cubic BAs (boron arsenide) [F$\bar{4}$3m], Ge substituting for As at the As core of a 30° Shockley partial, Burgers vector 1/6⟨112⟩, line along ⟨110⟩, glide plane (111), core structure: glide set, with its core atoms paired along the line, one defect per 13.5 Å of line | dielectric-dependent r²SCAN hybrid on r²SCAN geometries (remark: the same calculation in r2SCAN missed its lab check in Si; includes the potential of a charged line, which depends on the cell) | defect–dislocation interaction energy at defect charge q = -1, with attraction counted as positive: 0.80 eV